We ran r²SCAN+SOC on Ag3 Ba1 In1 (space group I4mm) (remark: doubtful: it includes the strain energy of another functional's geometry) and found that its E_form is -0.25 eV atom⁻¹.
We ran HSE06 on Pb4 Se4 Sn1 Te1 (space group Cm) and found that its E_form is -0.53 eV atom⁻¹.
We ran TM on Ni3 W1 (space group P63/mmc) (remark: doubtful: it includes the strain energy of another functional's geometry) and found that its E_form is -0.02 eV atom⁻¹.
When Cu4 In1 La1 (space group F-43m) is calculated with PBEsol, the E_form is -0.21 eV atom⁻¹.
We ran r2SCAN on Co2 Cr2 Ni1 Pt3 (space group Fmmm) (remark: doubtful: the cell isn't fully relaxed) and found that its E_form is -0.11 eV atom⁻¹.
When Al8 As1 N4 P3 (space group Cm) is calculated with SevenNet-l3i5 (machine-learned potential), the E_form is -0.73 eV atom⁻¹.
When Al1 F5 V1 (space group Immm) is calculated with r2SCAN, the E_form is -3.48 eV atom⁻¹.
We ran HSE06 on Cu2 In5 Sr1 (space group C2/m) (remark: doubtful: it includes the strain energy of another functional's geometry) and found that its E_form is -0.24 eV atom⁻¹.
When Bi1 Cu4 Ge2 Hf4 Sb3 Si2 (space group Fmm2) is calculated with LDA (remark: doubtful: it includes the strain energy of another functional's geometry), the E_form is -0.25 eV atom⁻¹.
We ran PET-OMAD-S (machine-learned potential) on Pd2AgAuZn (space group Cmcm) and found that its E_form is -0.31 eV atom⁻¹.
We ran PET-OMat-S+D3(BJ) (machine-learned potential) on Br6 Na1 Ta1 (space group C2/m) and found that its E_form is -1.34 eV atom⁻¹.
When Hf2GaC (space group R-3m) is calculated with PET-MAD-S 1.6 (machine-learned potential), the E_form is -0.85 eV atom⁻¹.
We ran SevenNet-l3i5+D3(BJ) (machine-learned potential) on Ge1 O1 Se2 Sr1 (space group P212121) and found that its E_form is -1.46 eV atom⁻¹.
When η-Ti4Ni2O is calculated with r2SCAN, the E_form is -1.16 eV atom⁻¹.
When ullmannite-type IrSbS is calculated with HSE06, the E_form is -0.68 eV atom⁻¹.
When Co2 N1 (space group P-31m) is calculated with PBEsol, the E_form is -0.05 eV atom⁻¹.